tetragonal silver mercury aluminum sulfide AgHg₂AlS₄ (I4̄2m, #121) / DFT-PBEsol (remark: without LO-TO splitting) / top zone-centre optical mode: 415 cm-1
orthorhombic VNi intermetallic (Cmmm, #65) / DFT-HSE06 (remark: doubtful: it relaxed to a cell whose proportions differ from the given one's by over 8%) / D(E) averaged from about 0.2 eV below to about 0.2 eV above E_F: 0.650 states/eV per atom / mean magnitude of the group velocity on the Fermi surface: 3.450 10⁵ m/s